Calculated properties

r²SCAN predicts that the copper cobalt gallium oxide CuCoGaO4 (Imma) (remark: not the ground state; doubtful) has an electronic DOS in a window of about ±0.4 eV centered on the Fermi energy of 0.297 states/eV per atom and a spin polarization around the Fermi energy of -85.87 %.
vdW-DF2 gives ordered PtS0.5Se1.5 (Pm) an electronic DOS in a window of about ±0.4 eV centered on the Fermi energy of 0.171 states/eV per atom.
BEEF-vdW predicts that the scandium titanium arsenide ScTiAs2 (C2/m) has an electronic DOS in a window of about ±0.4 eV centered on the Fermi energy of 0.525 states/eV per atom.
r2SCAN+rVV10 gives Nb substituting for Ta (site 2 of 2) in Ta3Mo8 (C2/m) (1 in 9) an electronic DOS in a window of about ±0.4 eV centered on the Fermi energy of 0.469 states/eV per atom.
HSE06 predicts that a neutral native P interstitial (P_i) in La3PSe2 (C2/m) (simulation box of 36 atoms) has an electronic DOS in a window of about ±0.4 eV centered on the Fermi energy of 0.347 states/eV per atom.
HSE12s gives a neutral O interstitial in Sr8BiSb5 (I-4) (28-atom cell) an electronic DOS in a window of about ±0.4 eV centered on the Fermi energy of 0.491 states/eV per atom.
r²SCAN predicts that FeCoNiB3 (Pm) (remark: doubtful) has an electronic DOS in a window of about ±0.4 eV centered on the Fermi energy of 0.422 states/eV per atom, a spin polarization around the Fermi energy of -6.71 % and a largest atomic spin magnetic moment of 1.800 Bohr magnetons.
BEEF-vdW predicts that the Ta-Al compound TaAl7 (Fm-3m) has an electronic DOS in a window of about ±0.4 eV centered on the Fermi energy of 0.611 states/eV per atom.
r²SCAN predicts that the Co-Pd-Pt-Ni compound CoPd3PtNi4 (Fmm2) has an electronic DOS in a window of about ±0.4 eV centered on the Fermi energy of 0.909 states/eV per atom, a spin polarization around the Fermi energy of -66.44 %, a largest atomic spin magnetic moment of 2.220 Bohr magnetons and a mixing enthalpy with respect to I4/mmm CoPt4Ni4 and I4/mmm CoPd4Ni4 of -5.521 meV atom⁻¹.
HSE06 gives the zirconium niobium carbide ZrNb2C3 (Immm) an electronic DOS in a window of about ±0.4 eV centered on the Fermi energy of 0.257 states/eV per atom.
PBEsol predicts that Ni at the Mn position (Ni_Mn) in manganese aluminum (MnAl) (P4/mmm) (6.25% Ni doping) has an electronic DOS in a window of about ±0.4 eV centered on the Fermi energy of 0.607 states/eV per atom, a spin polarization around the Fermi energy of -40.76 %, a total spin moment per cell of 33 Bohr magnetons and a largest atomic spin magnetic moment of 2.336 Bohr magnetons.
HSE06 predicts that Bi at the Ge position (Bi_Ge) in niobium digermanide (NbGe2) (P3212) (sublattice concentration 1/18) has an electronic DOS in a window of about ±0.4 eV centered on the Fermi energy of 0.292 states/eV per atom.